## BaSr<sub>2</sub>Ti<sub>2</sub>SnO<sub>9</sub> (space group No. 156), neutral V<sub>Ti</sub> (site 2 of 2), 30-atom cell, chemical potentials of the pure elements
GGA-PBE results
formation enthalpy: 14.43 eV

## rocksalt NbC, neutral N<sub>i</sub>, supercell size: 54 atoms, chemical potential limit: C-rich
r²SCAN results
remark: doubtful
formation enthalpy: 3.31 eV

## LaAuGe (space group P63mc), neutral Ge vacancy, 24-atom cell, from the pure elements
GGA-PBE results
formation enthalpy: 2.01 eV

## SiGe (space group No. 1), neutral V<sub>Si</sub> (site 3 of 6), supercell size: 24 atoms, chemical potential limit: Si-rich
r²SCAN results
remark: doubtful: it includes the strain energy of another functional's geometry
formation enthalpy: 3.04 eV

## hafnium niobium sulfide HfNbS<sub>4</sub>, neutral V<sub>Hf</sub> in a sheet, supercell of 36 atoms at an in-plane biaxial strain of +1%, chemical potentials of the pure elements
LDA results
remark: doubtful: it includes the strain energy of another functional's geometry
formation enthalpy: 5.72 eV

## ZrMoN2 (space group P-6m2), neutral Zr-on-Mo antisite, 36-atom cell, from the pure elements
WC results
remark: doubtful: it includes the strain energy of another functional's geometry
formation enthalpy: -2.70 eV

## tungsten molybdenum sulfide WMo<sub>2</sub>S<sub>6</sub> (space group No. 8), neutral V<sub>S</sub> (site 4 of 6), 27-atom cell, chemical potentials of the pure elements
PET-OMAD-S+D3(BJ) (machine-learned potential) results
formation enthalpy: 3.34 eV

## AlBNSb (space group No. 160), neutral V<sub>B</sub>, 28-atom cell, chemical potentials of the pure elements
r2SCAN+rVV10 results
remark: doubtful: it includes the strain energy of another functional's geometry
formation enthalpy: -1.18 eV

## indium gallium aluminum nitride InGa<sub>2</sub>Al<sub>3</sub>N<sub>6</sub> (space group No. 156), neutral V<sub>Ga</sub> (site 1 of 2), 36-atom cell, chemical potentials of the pure elements
GGA-PBEsol results
formation enthalpy: 7.21 eV

## ferroelectric orthorhombic HfO<sub>2</sub>, neutral H<sub>i</sub>, supercell size: 24 atoms, chemical potential limit: Hf-rich
PET-MAD-S 1.6 (machine-learned potential) results
formation enthalpy: 1.33 eV

## MgZn<sub>3</sub>S<sub>2</sub>Se<sub>2</sub> (space group No. 156), neutral Zn<sub>Mg</sub>, 32-atom cell, chemical potentials of the pure elements
PBE+D4 results
remark: doubtful: the cell isn't fully relaxed
formation enthalpy: 1.12 eV

## Zn<sub>5</sub>S<sub>3</sub>Se<sub>2</sub> (space group No. 8), neutral Se<sub>S</sub> (site 2 of 3), 30-atom cell, chemical potentials of the pure elements
PET-OMat-S (machine-learned potential) results
formation enthalpy: 0.22 eV

## yttrium scandium indium nitride YSc<sub>6</sub>InN<sub>8</sub> (space group No. 65), neutral In<sub>Sc</sub> (site 2 of 3), 32-atom cell, chemical potentials of the pure elements
GGA-PBE results
formation enthalpy: 4.66 eV

## SnGe<sub>2</sub>SeTe<sub>2</sub> (space group No. 156), neutral Ge<sub>Se</sub>, 24-atom cell, chemical potentials of the pure elements
TPSS results
remark: doubtful: it includes the strain energy of another functional's geometry
formation enthalpy: 1.80 eV

## W2Mo2S5Se3 (space group P3m1), neutral W vacancy (next to 6 S), 36-atom cell, from the pure elements
rVV10 results
formation enthalpy: 4.84 eV

## scandium titanium nitride Sc<sub>3</sub>TiN<sub>4</sub> (space group No. 221), neutral V<sub>N</sub> (next to 6 Sc), 32-atom cell, chemical potentials of the pure elements
GGA-PBEsol results
formation enthalpy: 4.03 eV

## SnGeSSe<sub>3</sub> (space group No. 156), neutral S<sub>i</sub>, 24-atom cell, chemical potentials of the pure elements
r2SCAN+D3(BJ) results
remark: doubtful: it includes the strain energy of another functional's geometry
formation enthalpy: 0.74 eV

## InGaAlSb3 (space group Imm2), neutral Al vacancy, under +2% of biaxial strain in the (100) plane ({100} on the underlying tetragonal axes), 30-atom cell, from the pure elements
PBE+D3(BJ) results
remark: doubtful: it includes the strain energy of another functional's geometry
formation enthalpy: 2.20 eV

## SnGe<sub>3</sub>Si<sub>2</sub>N<sub>8</sub> (space group No. 6), neutral Sn<sub>Si</sub> (site 2 of 2), 42-atom cell, chemical potentials of the pure elements
r²SCAN results
formation enthalpy: 3.93 eV

## hafnium zirconium oxide HfZr<sub>3</sub>O<sub>8</sub> (space group No. 115), neutral V<sub>Hf</sub>, 48-atom cell, chemical potentials of the pure elements
optB88-vdW results
remark: doubtful: it includes the strain energy of another functional's geometry
formation enthalpy: 16.72 eV

## CuBiSCl2 (space group Cmcm), neutral S interstitial, 30-atom cell, from the pure elements
r2SCAN+rVV10 results
remark: doubtful: it includes the strain energy of another functional's geometry
formation enthalpy: 1.17 eV

## cobalt nickel silicide Co<sub>3</sub>NiSi<sub>8</sub> (space group No. 221), neutral Si<sub>Co</sub>, 24-atom cell, chemical potentials of the pure elements
SevenNet-l3i5 (machine-learned potential) results
formation enthalpy: 2.75 eV

## indium gallium selenide InGa<sub>3</sub>Se<sub>4</sub> (space group No. 156), neutral V<sub>Ga</sub> (site 1 of 3), 32-atom cell, chemical potentials of the pure elements
PBE+D3 results
remark: doubtful: it includes the strain energy of another functional's geometry
formation enthalpy: 2.48 eV

## Y<sub>3</sub>Si<sub>2</sub>I (space group No. 164), neutral H<sub>i</sub>, 24-atom cell, chemical potentials of the pure elements
GGA-PBEsol results
formation enthalpy: -0.36 eV

## ferrite (Fe), neutral V<sub>Fe</sub>, 32-atom cell, chemical potentials of the pure elements
GGA-PBE results
formation enthalpy: 2.27 eV
measured: Fe (bcc, Im-3m): vacancy formation energy = 1.54 eV (paramagnetic)

## Na<sub>2</sub>Ti<sub>2</sub>Sb<sub>2</sub>O (space group No. 139), neutral V<sub>Na</sub>, 35-atom cell, chemical potentials of the pure elements
GGA-PBE results
remark: doubtful: it includes the strain energy of another functional's geometry
formation enthalpy: 0.70 eV

## titanium tin sulfide TiSnS<sub>4</sub> (space group No. 164), neutral V<sub>Sn</sub>, 24-atom cell, chemical potentials of the pure elements
SevenNet-l3i5 (machine-learned potential) results
remark: doubtful: it includes the strain energy of another functional's geometry
formation enthalpy: 3.08 eV

## lead sulfide PbS (space group No. 186), neutral F<sub>i</sub>, supercell size: 36 atoms, chemical potential limit: Pb-rich
r2SCAN+rVV10 results
remark: doubtful
formation enthalpy: -2.44 eV

## Ga<sub>4</sub>Al<sub>2</sub>P<sub>5</sub>N (space group No. 5), neutral V<sub>Ga</sub> (next to 4 P), 36-atom cell, chemical potentials of the pure elements
r²SCAN results
formation enthalpy: 4.55 eV

## HfZrCN (space group No. 156), neutral Hf<sub>Zr</sub>, 36-atom cell, chemical potentials of the pure elements
GGA-PBEsol results
formation enthalpy: -0.10 eV

## mercury zinc telluride Hg<sub>2</sub>ZnTe<sub>3</sub> (space group No. 1), neutral V<sub>Zn</sub> (site 1 of 2), 24-atom cell, chemical potentials of the pure elements
PET-OMAD-S (machine-learned potential) results
formation enthalpy: 1.86 eV

## MoRe3S4Te4 (space group R3m), neutral Mo-on-Te antisite (next to 3 Re), 24-atom cell, from the pure elements
GGA-PBE results
formation enthalpy: 3.04 eV